Co5CuGa4 (P4/mmm); PBEsol; volume 11.5 Å³ per atom
Mo$_4$Nb$_2$Ti (R3m); PET-OMAD-S (machine-learned potential) (remark: without LO-TO splitting); highest zone-center phonon frequency 236 cm⁻¹
Pb$_3$Se$_5$TeZn$_3$ (P3m1); SevenNet-l3i5 (machine-learned potential) (remark: without LO-TO splitting); highest zone-center phonon frequency 184 cm⁻¹
AuCu$_5$ (Pmmn), +1.5% uniaxial strain parallel to [001]; PBEsol; density of states within about 0.4 eV of the Fermi level 0.299 states/eV per atom; energy relative to the unstrained cell 1.193 meV/atom; uniaxial stress, positive in tension 2.135 GPa
dolomite C$_2$CaMgO$_6$, +0.8% uniaxial strain parallel to [11-20]; evGW0@r2SCAN; calculated smallest direct gap 9.831 eV
AsLa$_2$N (P4/mmm); r2SCAN; formation energy -1.33 eV per atom
C$_6$H$_6$N$_2$O$_5$ (P2$_1$/c); vdW-DF-cx; calculated smallest direct gap 2.172 eV
ilmenite-type CuO$_3$V (R-3), +1.5% uniaxial strain parallel to [0001]; MACE-MPA-0 (machine-learned potential); volume 10.6 Å³ per atom
Cu$_3$In$_2$Sb$_3$Sn (Cm); r2SCAN; lattice constant a 14.97 Å; lattice constant b 4.472 Å; lattice constant c 6.488 Å; density 7.455 g/cm³; mean distance to the nearest neighbour 2.761 Å; β of the conventional cell 112.0 °
Heusler CuNi$_2$Sn, +2% uniaxial strain parallel to [110]; r2SCAN+SOC; density of states within about 0.2 eV of the Fermi level 0.541 states/eV per atom; mean Fermi velocity 6.142 10⁵ m/s; energy relative to the unstrained cell 1.029 meV/atom; uniaxial stress, positive in tension 0.612 GPa
Magnéli phase O$_{29}$W$_{10}$; r2SCAN+SOC; density of states within about 0.4 eV of the Fermi level 0.109 states/eV per atom
MnB2GeO6 (R-3), spins alternating (0001) planes; r2SCAN; volume 9.2 Å³ per atom
Li$_2$SnTe$_3$ (Cm), atomic ordering with Imm2 symmetry; PBEsol; calculated band gap 0.38 eV
AlO$_3$Si (P-31m); PBEsol; static dielectric constant 7.2
Al2Te3 (I41md), +3.6% uniaxial strain along [110], other dimensions held; GLLB-SC; calculated band gap 3.14 eV [lab value: unstrained Al2Te3 (phase not stated): band gap = 2.5 eV]
Ga$_2$PdPtZr$_2$ (P-6m2); OFR2; formation energy -0.85 eV per atom
Co$_3$Nb$_2$Ru (R-3m), -1.5% (0001) biaxial strain; PBEsol; volume 12.8 Å³ per atom
Li$_8$O$_{16}$Se$_3$W (P2); PBEsol; mean electron effective mass 1.01 electron masses
BiI$_6$MgNa (P312); PBEsol; formation energy -1.02 eV per atom
stannite CdCu$_2$SiTe$_4$ (I-42m), -1.5% (100) biaxial strain; PBEsol; volume 26.9 Å³ per atom
BaYCu2Si2 (P-3m1); PBEsol; volume 20.8 Å³ per atom
wurtzite-derived Mg$_2$N$_3$P, +2.4% (100) biaxial strain; r2SCAN; hole mass (harmonic mean over directions) 1.197 m_e; mean in-plane stress, positive in tension 7.140 GPa
BiSbTe$_3$, isolated sheet, +4% uniaxial strain along the shortest lattice vector; LDA; electron affinity 4.85 eV
FeGeHfRu (F-43m); RPA@r2SCAN; formation energy -0.48 eV per atom